Relaxed structures from a DFT study of interstitial N in MgZnO2 (Pmc21)

They can include metastable forms and reference structures, such as a clean host or a free molecule. Learned potentials proposed many of the starting structures, and made any amorphous part.

A periodic cell (Mg16NO32Zn16, charge -3), relaxed in r2SCAN with forces of up to 0.19 eV/Å left:
65
Lattice="-6.5291 5.614 5.1527 -6.5291 5.614 -5.1527 -6.5291 -5.614 5.1527" pbc="T T T"
Mg -6.473 4.702 -2.629
O -8.163 3.891 -2.14
O -4.83 3.789 -2.024
O -9.799 6.574 -2.008
Zn -8.162 4.067 -0.166
Zn -11.712 9.194 -0.138
Mg -3.283 0.927 -0.029
Zn -11.436 3.759 -0.019
Zn -4.88 3.766 -0.018
Mg -9.821 6.721 -0.037
Mg -9.625 0.899 0.073
Mg -6.696 0.892 0.083
Mg -13.076 6.462 0.117
O -8.156 2.279 0.257
O -11.386 1.846 0.531
O -4.932 1.848 0.516
O -9.841 4.85 0.522
O -6.481 4.851 0.515
O -13.159 10.302 0.569
O -11.488 7.425 0.664
O -13.059 4.612 0.75
N -8.174 0.015 1.315
Mg -9.662 -0.883 2.38
Mg -6.666 -0.882 2.389
Zn -8.166 1.651 2.409
Mg -3.325 -0.912 2.516
Zn -11.359 1.81 2.513
Zn -4.961 1.809 2.497
Mg -9.742 4.631 2.465
Mg -6.589 4.63 2.458
Zn -14.69 1.907 2.571
Zn -11.428 7.492 2.645
Zn -14.687 7.55 2.711
Mg -16.38 4.624 2.821
Mg -13.012 4.627 2.753
O -11.317 3.692 3.035
O -5.026 3.681 3.026
O -4.96 -1.824 3.14
O -13.053 0.96 3.146
O -8.166 3.629 3.075
O -14.68 3.741 3.241
O -13.06 6.539 3.203
O -9.781 6.477 3.159
O -16.32 6.556 3.195
O -8.167 -1.967 3.304
O -9.916 0.876 3.37
O -6.41 0.885 3.354
Zn -11.151 3.59 5.018
Mg -6.505 -4.686 5.128
Mg -13.029 1.108 5.115
Zn -8.159 3.63 5.078
Zn -8.176 -1.893 5.242
Mg -9.774 0.844 5.291
Zn -14.68 4.001 5.287
O -16.714 4.561 5.394
O -12.651 4.567 5.5
O -8.16 -3.813 5.748
O -14.689 1.95 5.741
O -9.684 4.688 5.714
O -11.365 1.815 5.814
O -8.157 1.813 5.823
O -9.799 -1.003 5.937
Zn -14.689 1.866 7.728
Zn -11.428 1.885 7.793
O -13.069 0.861 8.314

A periodic cell (Mg16NO32Zn16, charge -1), relaxed in r2SCAN with forces of up to 0.26 eV/Å left:
65
Lattice="-6.5291 5.614 5.1527 -6.5291 5.614 -5.1527 -6.5291 -5.614 5.1527" pbc="T T T"
Mg -6.484 4.689 -2.589
O -4.897 3.677 -2.065
O -8.148 3.834 -2.035
O -9.779 6.552 -2.018
Mg -3.254 0.967 -0.065
Zn -8.125 3.818 -0.051
Zn -4.788 3.797 -0.07
Mg -6.488 0.959 -0.05
Zn -11.438 3.821 -0.05
Mg -9.781 6.574 -0.05
Zn -11.499 9.304 -0.007
Mg -9.787 0.954 0.178
O -11.484 1.936 0.42
O -8.085 1.931 0.42
O -4.869 1.875 0.522
O -13.106 4.726 0.529
O -6.459 4.725 0.528
O -11.439 7.417 0.543
O -9.781 4.714 0.576
O -13.057 10.338 0.598
Mg -9.781 -1.055 2.424
Mg -3.253 -0.918 2.512
Zn -14.679 1.875 2.503
Zn -11.455 1.939 2.465
Zn -8.092 1.938 2.464
Zn -4.879 1.875 2.502
Mg -9.78 4.622 2.546
Mg -13.08 4.668 2.496
Mg -6.482 4.668 2.495
Zn -11.427 7.421 2.528
Mg -6.55 -0.927 2.562
N -9.772 1.042 2.568
Zn -14.665 7.533 2.684
Mg -16.313 4.612 2.84
O -8.136 -1.939 3.088
O -4.887 -1.78 3.12
O -13.044 0.954 3.131
O -6.512 0.95 3.135
O -11.458 3.815 3.135
O -8.103 3.815 3.134
O -13.053 6.503 3.147
O -9.781 6.498 3.125
O -14.622 3.715 3.174
O -4.943 3.712 3.176
O -16.311 6.553 3.218
O -9.785 0.24 3.844
Mg -6.549 -4.652 5.099
Zn -8.248 -1.818 5.085
Mg -12.975 0.98 5.097
Mg -6.585 0.982 5.1
Zn -14.598 3.692 5.144
Zn -11.412 3.75 5.119
Zn -8.151 3.75 5.117
Mg -9.782 0.897 5.595
O -16.315 4.578 5.562
O -8.168 -3.74 5.675
O -14.651 1.805 5.692
O -13.037 4.719 5.749
O -9.781 4.72 5.7
O -11.427 1.92 5.827
O -8.136 1.92 5.824
O -9.783 -1.035 6.042
Zn -14.667 1.806 7.676
Zn -11.429 1.919 7.836
O -13.04 0.89 8.296

A periodic cell (Mg16NO32Zn16, charge +1, atomic moments summing to 1.6 μB), relaxed in r2SCAN with forces of up to 0.31 eV/Å left:
65
Lattice="-6.5291 5.614 5.1527 -6.5291 5.614 -5.1527 -6.5291 -5.614 5.1527" pbc="T T T"
Mg -6.518 4.693 -2.602
O -4.921 3.73 -2.014
O -8.166 3.832 -2.023
O -9.792 6.558 -1.992
Mg -9.791 1.002 -0.105
Mg -6.5 0.963 -0.051
Zn -11.426 3.838 -0.053
Zn -8.157 3.838 -0.054
Mg -3.262 0.988 -0.034
Zn -4.882 3.759 -0.017
Mg -9.791 6.595 -0.024
Zn -11.464 9.369 -0.015
O -11.444 1.915 0.454
O -8.139 1.916 0.454
O -4.898 1.874 0.565
O -13.075 4.736 0.56
O -9.791 4.727 0.593
O -6.508 4.737 0.56
O -11.426 7.493 0.56
O -13.058 10.341 0.588
Zn -11.676 2.075 2.382
Zn -7.909 2.075 2.381
Mg -9.791 -1.202 2.46
Mg -3.262 -0.906 2.511
Zn -14.713 1.88 2.541
Zn -4.871 1.882 2.541
Mg -13.093 4.719 2.527
Mg -6.489 4.72 2.527
Zn -11.441 7.463 2.541
Mg -6.536 -0.919 2.551
Mg -9.791 4.705 2.559
Zn -14.628 7.58 2.604
Mg -16.32 4.583 2.678
N -9.792 1.321 2.76
O -16.321 6.552 3.01
O -8.132 -1.883 3.138
O -4.888 -1.781 3.13
O -13.041 0.958 3.138
O -6.542 0.959 3.138
O -11.453 3.829 3.126
O -8.129 3.83 3.126
O -14.649 3.742 3.17
O -4.932 3.744 3.171
O -13.065 6.555 3.153
O -9.792 6.572 3.151
O -9.796 0.464 3.704
Mg -6.553 -4.652 5.103
Zn -8.172 -1.856 5.136
Mg -13.038 0.997 5.115
Mg -6.544 0.997 5.115
Zn -14.643 3.755 5.137
Zn -11.421 3.769 5.127
Zn -8.159 3.769 5.127
O -8.155 -3.741 5.718
Mg -9.792 0.919 5.73
O -14.686 1.88 5.713
O -16.318 4.737 5.685
O -13.05 4.728 5.741
O -9.79 4.725 5.696
O -11.447 1.915 5.761
O -8.137 1.914 5.759
O -9.791 -1.02 5.883
Zn -14.672 1.848 7.694
Zn -11.485 1.968 7.759
O -13.047 0.942 8.306

A periodic cell (Mg16NO32Zn16, charge -2, atomic moments summing to 0.8 μB), relaxed in r2SCAN:
65
Lattice="-6.5291 5.614 5.1527 -6.5291 5.614 -5.1527 -6.5291 -5.614 5.1527" pbc="T T T"
Mg -9.827 4.637 -2.433
Mg -6.491 4.636 -2.437
O -4.807 3.715 -2.071
O -8.158 3.753 -1.937
O -9.778 6.54 -1.92
Zn -11.66 3.591 -0.089
Zn -4.655 3.595 -0.089
Mg -9.813 1.075 -0.005
Mg -6.502 1.077 -0.005
Mg -13.039 6.547 -0.002
Zn -11.428 9.361 0.005
Mg -13.074 0.866 0.104
Mg -3.242 0.865 0.108
Zn -8.157 3.948 0.083
Mg -9.668 6.488 0.088
O -10.097 4.495 0.402
O -6.218 4.496 0.406
O -8.158 1.938 0.597
O -13.127 4.691 0.606
O -11.385 7.449 0.56
O -11.483 1.799 0.674
O -4.832 1.802 0.673
O -13.061 10.239 0.723
N -8.162 5.7 1.308
Mg -9.702 4.749 2.429
Mg -6.618 4.749 2.428
Mg -9.751 -0.962 2.51
Mg -6.567 -0.961 2.511
Zn -11.391 7.45 2.543
Zn -8.158 1.874 2.581
Mg -13.017 4.689 2.567
Zn -14.687 7.516 2.581
Zn -14.684 1.903 2.67
Zn -11.426 1.885 2.651
Zn -4.888 1.888 2.651
O -8.159 -1.923 3.136
O -4.982 -1.898 3.082
O -14.688 3.832 3.101
O -13.064 0.923 3.233
O -9.78 0.89 3.185
O -6.534 0.892 3.184
O -8.16 3.702 3.233
O -11.371 3.789 3.166
O -4.946 3.792 3.167
O -16.317 6.566 3.174
O -13.058 6.565 3.174
O -9.882 6.543 3.337
Zn -8.158 -1.939 5.123
Zn -14.685 3.996 5.068
Mg -13.177 0.871 5.241
Mg -9.805 0.934 5.151
Zn -11.42 3.746 5.157
Zn -8.158 3.726 5.194
O -14.684 2.211 5.62
O -11.46 1.834 5.712
O -8.157 1.825 5.75
O -16.356 4.813 5.708
O -13.016 4.816 5.71
O -8.158 -3.787 5.816
O -9.715 -0.922 5.76
O -9.786 4.623 5.877
Mg -9.83 -0.925 7.72
Zn -14.69 1.733 7.666
Zn -11.456 1.838 7.695
O -12.967 0.931 8.486

A periodic cell (Mg16NO32Zn16, atomic moments summing to 0.7 μB), relaxed in r2SCAN:
65
Lattice="-6.5291 5.614 5.1527 -6.5291 5.614 -5.1527 -6.5291 -5.614 5.1527" pbc="T T T"
Mg -6.515 4.703 -2.596
O -4.926 3.709 -2.032
O -8.167 3.843 -2.026
O -9.791 6.565 -2.007
Mg -6.495 0.971 -0.054
Mg -9.791 1.019 -0.036
Mg -3.263 0.988 -0.049
Zn -11.439 3.841 -0.049
Zn -8.145 3.842 -0.048
Zn -4.856 3.782 -0.036
Mg -9.791 6.594 -0.04
Zn -11.464 9.369 0.006
O -11.469 1.935 0.417
O -8.113 1.937 0.417
O -4.888 1.886 0.548
O -13.093 4.746 0.55
O -6.491 4.747 0.55
O -11.431 7.482 0.548
O -9.792 4.732 0.584
O -13.062 10.347 0.592
Zn -11.576 2.002 2.412
Zn -8.008 2 2.412
Mg -9.792 -1.124 2.502
Mg -3.262 -0.9 2.502
Zn -14.71 1.899 2.526
Zn -4.872 1.899 2.526
Mg -13.095 4.703 2.518
Mg -6.487 4.702 2.518
Zn -11.441 7.452 2.529
Mg -6.538 -0.911 2.556
Mg -9.791 4.679 2.553
Zn -14.64 7.576 2.627
Mg -16.32 4.615 2.724
N -9.792 1.3 2.753
O -8.128 -1.906 3.12
O -4.887 -1.771 3.127
O -13.067 0.968 3.131
O -6.515 0.968 3.131
O -11.465 3.834 3.119
O -8.118 3.833 3.118
O -13.062 6.543 3.145
O -16.32 6.566 3.08
O -9.792 6.554 3.138
O -14.654 3.749 3.189
O -4.927 3.75 3.189
O -9.794 0.378 3.768
Mg -6.558 -4.644 5.099
Zn -8.199 -1.832 5.116
Mg -13.02 1.005 5.101
Mg -6.563 1.004 5.101
Zn -11.424 3.766 5.108
Zn -8.156 3.766 5.107
Zn -14.644 3.756 5.159
Mg -9.792 0.91 5.631
O -8.166 -3.728 5.7
O -14.681 1.868 5.701
O -16.319 4.727 5.696
O -13.047 4.734 5.744
O -9.79 4.728 5.687
O -11.444 1.927 5.786
O -8.14 1.926 5.784
O -9.792 -1.028 5.943
Zn -14.671 1.837 7.683
Zn -11.471 1.962 7.781
O -13.049 0.928 8.298

A periodic cell (Mg16NO32Zn16, charge +2, atomic moments summing to 0.7 μB), relaxed in r2SCAN with forces of up to 0.15 eV/Å left:
65
Lattice="-6.5291 5.614 5.1527 -6.5291 5.614 -5.1527 -6.5291 -5.614 5.1527" pbc="T T T"
Mg -6.518 4.689 -2.601
O -4.923 3.732 -2.004
O -8.167 3.823 -2.017
O -9.792 6.56 -1.985
Mg -9.791 0.99 -0.123
Zn -11.419 3.838 -0.054
Zn -8.164 3.837 -0.054
Mg -6.497 0.955 -0.042
Mg -3.262 0.988 -0.028
Zn -4.89 3.753 -0.01
Mg -9.791 6.605 -0.014
Zn -11.472 9.371 -0.027
O -11.437 1.911 0.48
O -8.145 1.911 0.48
O -4.9 1.873 0.573
O -13.066 4.729 0.566
O -9.792 4.729 0.589
O -6.519 4.729 0.566
O -11.426 7.503 0.57
O -13.063 10.334 0.589
Mg -9.79 -1.289 2.422
Zn -11.73 2.114 2.377
Zn -7.854 2.114 2.376
Mg -3.262 -0.907 2.516
Zn -14.719 1.879 2.543
Zn -4.865 1.881 2.542
Mg -13.099 4.731 2.533
Mg -6.484 4.731 2.533
Zn -11.447 7.458 2.547
Mg -6.535 -0.924 2.552
Mg -9.792 4.715 2.558
Zn -14.62 7.58 2.593
N -9.793 1.363 2.749
Mg -16.32 4.575 2.663
O -16.321 6.552 2.989
O -8.129 -1.882 3.149
O -4.886 -1.79 3.136
O -13.04 0.959 3.138
O -6.543 0.961 3.138
O -11.451 3.832 3.13
O -8.132 3.832 3.131
O -14.649 3.74 3.162
O -4.933 3.741 3.162
O -13.067 6.561 3.164
O -9.791 6.58 3.155
O -9.794 0.49 3.616
Mg -6.556 -4.659 5.112
Zn -8.165 -1.861 5.143
Mg -13.047 0.993 5.12
Mg -6.536 0.993 5.12
Zn -14.636 3.757 5.126
Zn -11.418 3.767 5.136
Zn -8.163 3.766 5.136
O -8.153 -3.741 5.727
O -14.686 1.888 5.722
O -11.444 1.905 5.748
O -8.139 1.904 5.746
O -16.318 4.732 5.675
O -13.046 4.721 5.742
O -9.79 4.721 5.7
Mg -9.792 0.921 5.77
O -9.792 -1.012 5.859
Zn -14.665 1.843 7.698
Zn -11.493 1.967 7.747
O -13.044 0.947 8.318

A periodic cell (Mg16NO32Zn16, charge +3), relaxed in r2SCAN with forces of up to 0.15 eV/Å left:
65
Lattice="-6.5291 5.614 5.1527 -6.5291 5.614 -5.1527 -6.5291 -5.614 5.1527" pbc="T T T"
Mg -6.514 4.645 -2.581
O -8.104 3.725 -1.972
O -4.862 3.709 -1.964
Mg -9.774 4.668 -2.004
O -9.737 6.6 -1.787
Mg -2.932 1.08 -0.472
Mg -6.674 0.856 -0.103
Zn -4.851 4.047 -0.078
Mg -12.999 0.968 0.034
Mg -9.78 0.958 0.011
Zn -11.493 3.665 0.007
Zn -8.078 3.67 0.01
Zn -11.371 9.459 0.035
Mg -13.09 6.496 0.081
Mg -9.744 6.6 0.235
O -9.775 4.63 0.419
O -4.719 1.316 0.487
O -11.466 7.524 0.491
O -11.385 1.838 0.627
O -8.136 1.834 0.623
O -13.029 4.663 0.644
O -6.503 4.657 0.621
O -13.051 10.324 0.614
O -3.532 -0.432 0.868
N -4.522 0.27 1.257
Mg -9.788 4.568 2.414
Zn -11.458 7.492 2.487
Mg -9.742 -0.964 2.591
Mg -6.492 -0.93 2.581
Zn -11.396 1.815 2.584
Zn -8.178 1.834 2.595
Zn -14.681 1.86 2.587
Mg -13.041 4.633 2.579
Mg -16.295 4.65 2.588
Mg -6.513 4.675 2.58
Zn -14.708 7.483 2.592
O -9.74 6.513 2.812
O -13.03 6.528 3.132
O -8.123 -1.868 3.186
O -4.913 -1.906 3.18
O -13.038 0.894 3.165
O -9.783 0.894 3.219
Zn -4.898 1.877 3.184
O -14.666 3.745 3.156
O -11.385 3.744 3.177
O -8.17 3.766 3.162
O -4.89 3.781 3.18
O -16.294 6.514 3.199
O -6.564 0.925 3.259
Zn -11.745 3.481 5.033
Zn -7.818 3.554 5.027
Mg -13.069 0.897 5.117
Zn -14.753 3.729 5.108
Zn -8.099 -1.865 5.162
Mg -9.766 0.956 5.171
O -8.118 -3.751 5.741
O -14.598 1.893 5.706
O -13.087 4.66 5.738
O -9.743 -0.936 5.77
O -11.429 1.777 5.765
O -8.164 1.862 5.768
O -16.29 4.713 5.789
Zn -14.506 1.944 7.631
Zn -11.395 1.838 7.765
O -13.044 0.902 8.376

A periodic cell (Mg16NO32Zn16, charge +3), relaxed in r2SCAN with forces of up to 0.19 eV/Å left:
65
Lattice="-6.5291 5.614 5.1527 -6.5291 5.614 -5.1527 -6.5291 -5.614 5.1527" pbc="T T T"
Mg -6.557 4.698 -2.594
O -8.178 3.802 -1.99
O -4.935 3.808 -1.99
O -9.869 6.543 -1.979
Mg -6.55 1.467 -0.373
Mg -9.834 0.957 -0.013
Mg -3.274 0.969 -0.008
Zn -8.195 3.899 -0.024
Zn -4.907 3.907 -0.021
Mg -9.851 6.568 -0.013
Zn -11.482 9.404 0.003
Zn -11.267 3.654 0.132
O -13.08 4.689 0.403
O -8.225 1.968 0.483
O -4.879 1.984 0.473
O -6.556 4.72 0.636
O -11.413 7.538 0.579
O -13.083 10.34 0.6
O -11.445 1.821 0.659
O -9.802 4.754 0.673
Mg -13.088 6.642 0.711
N -6.536 0.009 1.175
O -6.487 0.499 2.379
Zn -4.711 2.03 2.411
Zn -8.453 2.059 2.402
Mg -13.086 4.57 2.5
Mg -9.808 -0.94 2.576
Mg -3.306 -0.941 2.578
Zn -14.705 1.82 2.622
Zn -11.485 1.821 2.618
Mg -16.36 4.701 2.621
Mg -9.812 4.723 2.616
Mg -6.555 4.691 2.597
Zn -14.899 7.593 2.557
Zn -11.27 7.6 2.555
O -13.083 6.556 2.862
O -13.09 0.923 3.238
O -9.782 0.932 3.174
O -14.713 3.753 3.164
O -11.451 3.757 3.16
O -8.188 3.77 3.174
O -4.932 3.757 3.173
O -16.364 6.538 3.202
O -9.799 6.553 3.204
O -8.306 -1.928 3.304
O -4.804 -1.938 3.3
Mg -6.553 -1.221 3.47
Mg -9.788 0.951 5.143
Zn -14.957 3.596 5.071
Zn -11.193 3.589 5.062
Mg -6.553 -4.64 5.161
Mg -13.085 0.965 5.194
Zn -8.157 3.8 5.158
Zn -8.367 -1.958 5.288
O -11.433 1.846 5.747
O -8.231 1.932 5.731
O -8.186 -3.79 5.813
O -9.83 -0.858 5.831
O -14.736 1.843 5.751
O -16.33 4.717 5.761
O -9.844 4.724 5.762
O -13.123 4.371 6.282
Zn -14.701 1.866 7.734
Zn -11.454 1.859 7.733
O -13.079 0.949 8.347

A periodic cell (Mg40NO80Zn40, charge +3), relaxed in r2SCAN:
161
Lattice="13.0582 0 0 6.5291 5.614 -10.3053 6.5291 11.228 5.1527" pbc="T T T"
Mg 16.24 4.688 -7.761
Mg 6.584 4.691 -7.678
Mg 9.794 4.659 -7.709
Mg 12.993 4.675 -7.663
Zn 8.19 7.494 -7.736
Zn 11.405 7.504 -7.728
Zn 14.63 7.516 -7.678
Zn 18.014 7.522 -7.678
Mg 9.771 10.242 -7.739
Mg 13.083 10.233 -7.722
Mg 16.333 10.276 -7.74
Mg 19.597 10.266 -7.723
O 16.32 6.549 -7.233
O 6.561 6.543 -7.124
O 9.8 6.526 -7.113
O 13.027 6.546 -7.1
O 11.424 9.395 -7.14
O 14.713 9.386 -7.123
O 17.957 9.395 -7.137
O 21.22 9.364 -7.135
O 13.083 12.149 -7.129
O 16.327 12.147 -7.134
O 19.593 12.138 -7.125
O 22.845 12.162 -7.131
Zn 4.873 3.744 -5.235
Zn 14.679 3.753 -5.171
Mg 6.544 6.592 -5.165
Mg 16.321 6.582 -5.237
Zn 8.177 9.342 -5.155
Zn 11.429 9.351 -5.153
Zn 17.947 9.374 -5.162
Mg 19.565 12.149 -5.159
Mg 13.075 12.175 -5.155
Mg 16.323 12.183 -5.167
Zn 8.155 3.793 -5.134
Zn 11.437 3.755 -5.103
Mg 9.81 6.568 -5.144
Mg 13.049 6.588 -5.14
Zn 14.705 9.373 -5.15
Mg 22.84 12.156 -5.149
Zn 14.703 14.96 -5.127
Zn 17.902 14.963 -5.123
Zn 20.98 14.851 -4.985
O 22.813 15.958 -4.744
O 6.487 4.7 -4.623
O 13.067 4.709 -4.555
O 16.325 4.708 -4.639
O 8.176 7.467 -4.568
O 14.705 7.482 -4.603
O 17.945 7.477 -4.634
O 9.804 10.305 -4.551
O 13.064 10.315 -4.56
O 19.595 10.291 -4.577
O 11.42 13.061 -4.573
O 14.691 13.084 -4.553
O 17.952 13.079 -4.55
Zn 24.499 14.952 -4.583
O 9.797 4.691 -4.528
O 11.429 7.485 -4.544
O 16.328 10.325 -4.539
O 21.211 13.018 -4.517
O 13.062 15.942 -4.541
O 16.296 15.937 -4.533
O 19.505 15.961 -4.48
Zn 17.959 7.443 -2.674
Zn 4.889 1.887 -2.58
Zn 14.699 1.904 -2.576
Mg 6.506 4.665 -2.64
Mg 9.799 4.682 -2.552
Mg 13.078 4.69 -2.577
Mg 16.328 4.66 -2.647
Zn 8.192 7.467 -2.597
Zn 11.445 7.495 -2.564
Zn 14.71 7.47 -2.637
Mg 9.817 10.255 -2.589
Mg 13.069 10.28 -2.607
Mg 16.347 10.271 -2.593
Mg 19.633 10.282 -2.637
Zn 14.703 13.084 -2.573
Zn 17.957 13.084 -2.573
Zn 8.123 1.938 -2.512
Zn 11.425 1.923 -2.504
Zn 11.427 13.007 -2.517
Zn 21.213 13.06 -2.521
O 11.395 14.985 -2.186
O 4.889 3.767 -2.013
O 8.136 3.82 -1.987
O 11.449 3.804 -1.977
O 14.707 3.775 -2.003
O 6.531 6.537 -2.026
O 16.335 6.535 -2.029
O 9.817 6.552 -1.959
O 13.095 6.564 -1.962
O 8.178 9.358 -2.009
O 11.458 9.383 -1.967
O 14.716 9.375 -1.98
O 17.99 9.35 -2.046
O 19.571 12.123 -1.968
O 14.703 14.953 -1.97
O 21.185 14.974 -2.035
O 9.79 12.12 -1.945
O 13.078 12.134 -1.95
O 16.324 12.108 -1.912
O 17.923 14.942 -1.939
O 9.773 1.121 -1.762
Zn 18.436 9.13 -0.226
Mg 6.618 6.476 -0.073
Mg 16.335 6.554 -0.077
Zn 14.374 9.217 -0.11
Zn 8.307 9.329 -0.05
Mg 3.264 0.965 -0.003
Mg 6.492 0.984 0.033
Mg 13.082 0.988 0.017
Zn 4.888 3.754 -0.018
Zn 8.156 3.766 -0.004
Zn 11.466 3.796 0.012
Zn 14.715 3.752 -0.009
Mg 13.081 6.546 0.008
Mg 9.836 6.565 0.005
Zn 11.407 9.354 0.011
Mg 9.79 12.184 0.032
Mg 13.053 12.206 0.024
Mg 19.602 12.207 -0.015
Mg 16.295 12.424 -0.017
Mg 9.808 1.175 0.226
O 18.028 7.395 0.531
O 1.651 1.879 0.584
O 4.869 1.889 0.594
O 8.091 1.911 0.645
O 11.507 1.929 0.644
O 3.276 4.729 0.604
O 6.523 4.68 0.624
O 9.801 4.696 0.596
O 13.1 4.708 0.615
O 8.18 7.466 0.566
O 11.467 7.482 0.597
O 14.739 7.493 0.6
O 9.831 10.321 0.648
O 19.741 10.321 0.565
O 11.421 13.119 0.56
O 14.658 13.129 0.647
O 21.218 13.108 0.585
O 13.049 10.336 0.651
O 17.967 13.062 0.652
O 16.078 10.519 1.203
N 17.19 9.942 1.263
Zn 4.91 7.092 2.433
Zn 8.201 7.48 2.549
O 17.616 9.727 2.472
Mg 6.674 10.367 2.501
Zn 11.438 7.479 2.589
Zn 14.661 7.489 2.592
Mg 9.791 10.268 2.615
Mg 12.998 10.279 2.622
O 8.136 9.348 3.185
O 11.396 9.35 3.2
O 9.786 12.148 3.17
O 19.578 12.15 3.193
O 13.051 12.15 3.205
O 14.554 9.311 3.316
Mg 16.03 10.475 3.514

A periodic cell (Mg40NO80Zn40, charge +3), relaxed in r2SCAN with forces of up to 0.10 eV/Å left:
161
Lattice="13.0582 0 0 6.5291 5.614 -10.3053 6.5291 11.228 5.1527" pbc="T T T"
N 13.066 5.643 -8.995
O 13.08 6.088 -7.777
Zn 11.103 7.674 -7.809
Zn 15.01 7.671 -7.806
Mg 19.588 10.29 -7.776
Mg 9.781 4.633 -7.69
Mg 16.335 4.632 -7.689
Mg 6.53 4.657 -7.704
Zn 8.116 7.5 -7.723
Zn 18.001 7.499 -7.721
Mg 9.757 10.348 -7.706
Mg 13.058 10.316 -7.712
Mg 16.36 10.346 -7.706
O 17.962 9.377 -7.151
O 21.214 9.377 -7.151
O 6.531 6.528 -7.108
O 9.781 6.514 -7.107
O 16.337 6.514 -7.107
O 11.414 9.415 -7.137
O 14.702 9.415 -7.137
O 19.59 12.147 -7.127
O 13.059 12.17 -7.096
O 16.355 12.204 -7.11
O 22.822 12.204 -7.107
Mg 13.058 4.301 -6.786
Zn 21.508 14.791 -5.257
Zn 4.935 3.748 -5.151
Zn 8.126 3.747 -5.15
Mg 19.588 12.17 -5.158
Zn 17.684 14.799 -5.247
Mg 6.532 6.578 -5.136
Mg 9.767 6.57 -5.131
Mg 16.352 6.574 -5.13
Zn 8.142 9.361 -5.148
Zn 11.424 9.367 -5.135
Zn 14.687 9.366 -5.134
Zn 17.975 9.362 -5.149
Mg 9.809 12.148 -5.134
Mg 16.31 12.149 -5.137
Mg 13.059 12.203 -5.125
Zn 14.661 14.975 -5.122
Zn 24.513 14.975 -5.122
Zn 11.201 3.612 -4.975
Zn 14.921 3.613 -4.981
O 13.06 4.609 -4.724
O 8.155 7.488 -4.556
O 11.396 7.479 -4.576
O 14.722 7.479 -4.572
O 17.967 7.487 -4.557
O 9.789 10.29 -4.553
O 13.057 10.311 -4.565
O 16.326 10.29 -4.554
O 6.531 4.712 -4.53
O 9.728 4.726 -4.476
O 16.392 4.727 -4.48
O 19.588 10.32 -4.532
O 11.412 13.099 -4.549
O 14.707 13.099 -4.549
O 17.954 13.061 -4.531
O 21.223 13.061 -4.532
O 13.058 15.936 -4.516
O 16.346 15.943 -4.507
O 22.829 15.944 -4.507
Mg 13.064 6.557 -4.423
O 19.576 15.622 -3.933
Zn 4.87 1.874 -2.622
Zn 8.194 1.876 -2.62
Mg 13.061 4.485 -2.613
Mg 6.532 4.669 -2.57
Zn 8.136 7.495 -2.57
Zn 17.992 7.496 -2.57
Mg 9.789 10.256 -2.58
Mg 13.059 10.281 -2.589
Mg 16.329 10.254 -2.579
Mg 19.588 10.277 -2.56
Zn 11.432 13.097 -2.556
Zn 14.696 13.096 -2.556
Zn 11.417 1.79 -2.517
Zn 14.704 1.791 -2.519
Mg 9.762 4.663 -2.517
Mg 16.359 4.663 -2.521
Zn 11.306 7.525 -2.549
Zn 14.82 7.524 -2.546
Zn 17.927 13.037 -2.539
Zn 21.249 13.034 -2.539
O 13.061 6.464 -2.272
O 4.924 3.734 -1.959
O 8.139 3.734 -1.957
O 11.401 3.71 -2.01
O 14.722 3.71 -2.011
O 8.16 9.368 -1.977
O 11.436 9.367 -2
O 14.681 9.366 -1.998
O 17.959 9.367 -1.977
O 9.821 12.11 -1.968
O 13.062 12.142 -1.981
O 16.3 12.109 -1.966
O 11.439 14.978 -1.974
O 14.678 14.977 -1.973
O 6.534 6.526 -1.946
O 9.764 6.53 -1.94
O 16.362 6.529 -1.941
O 19.588 12.155 -1.937
O 17.819 14.872 -1.817
O 21.354 14.869 -1.822
Mg 6.533 1.533 -0.167
Mg 13.061 6.552 -0.165
Mg 3.257 0.958 -0.015
Mg 9.806 0.96 -0.014
Mg 13.061 0.955 0.031
Zn 11.428 3.741 0.002
Zn 14.696 3.743 0
Zn 4.847 3.9 0
Zn 8.218 3.899 0.002
Mg 6.532 6.601 0.024
Mg 9.798 6.617 0.025
Mg 16.325 6.617 0.022
Zn 8.16 9.354 0.009
Zn 11.447 9.372 -0.007
Zn 14.669 9.374 -0.004
Zn 17.964 9.354 0.008
Mg 9.816 12.131 -0.005
Mg 16.305 12.13 -0.003
Mg 19.59 12.138 0.038
Mg 13.061 12.197 -0.023
O 13.061 4.715 0.535
O 11.477 7.474 0.524
O 14.646 7.473 0.523
O 1.64 1.865 0.598
O 11.424 1.865 0.599
O 4.82 1.989 0.585
O 8.245 1.991 0.585
O 6.532 4.712 0.623
O 3.22 4.751 0.627
O 9.844 4.751 0.627
O 8.165 7.481 0.624
O 17.957 7.482 0.623
O 9.811 10.274 0.607
O 13.058 10.333 0.609
O 16.31 10.273 0.605
O 19.59 10.281 0.638
O 21.239 12.996 0.649
O 11.422 13.09 0.572
O 14.698 13.089 0.573
O 17.941 12.995 0.651
Zn 11.466 7.475 2.51
Zn 14.656 7.473 2.509
Zn 4.899 7.505 2.605
Zn 8.16 7.505 2.606
Mg 6.53 10.252 2.604
Mg 9.795 10.259 2.56
Mg 13.059 10.309 2.569
Mg 16.324 10.26 2.556
O 8.178 9.382 3.207
O 11.45 9.369 3.177
O 14.669 9.369 3.172
O 17.939 9.382 3.207
O 9.829 12.114 3.19
O 16.292 12.113 3.19
O 19.59 12.121 3.223
O 13.06 12.174 3.177
